| Formula | Symmetry | System | Theory | Remark | Density of states within about 0.4 eV of the Fermi level [states/eV per atom] |
|---|---|---|---|---|---|
| TaMoSe₄ (tantalum molybdenum selenide) | No. 187 | indium replacing molybdenum (InMo), substitution level 1/4 | rev-vdW-DF2 | doubtful | 0.662 |
| TaWS₄ (tantalum tungsten sulfide) | No. 187 | - | vdW-DF-C09 | - | 0.329 |
| ordered W₀.₅Mo₀.₅Si₂ | No. 74 | gallium replacing silicon (GaSi) (next to 3 Mo, 5 Si and 2 W), substitution level 1/24 | PBEsol | doubtful | 0.152 |
| Ti-Al compound TiAl₂ | No. 65 | tantalum replacing titanium (TaTi), substitution level 1/12 | PBEsol | - | 0.483 |
| Ni₃Pb₂Se₂ shandite | - | gallium replacing lead (GaPb) (8-fold site), 12.5% Ga doping | LDA | doubtful | 0.540 |
| FeCu4Al5 | P4/mmm | Ni substituting for Fe, 1 in 4 | PBE | - | 0.311 |
| ordered Ta₀.₇₅Nb₀.₂₅S₂ | - | ultrathin sheet | LDA | - | 0.611 |
| NbSSe₃Ta | No. 156 | indium replacing tantalum (InTa), substitution level 1/4 | PBE+D3(BJ) | - | 0.588 |
| S₄SeTe₃Ti₄ | No. 156 | - | LDA | - | 0.425 |
| Au5Cd8 | I-43m | neutral Au interstitial, 26-atom cell | r²SCAN+D3(BJ) | doubtful | 0.205 |
| Cu-Al compound Cu₂Al₃ | No. 164 | gold replacing copper (AuCu), substitution level 1/12 | WC | - | 0.269 |
| TaZrTe₄ (tantalum zirconium telluride) | No. 10 | - | r²SCAN+rVV10 | - | 0.461 |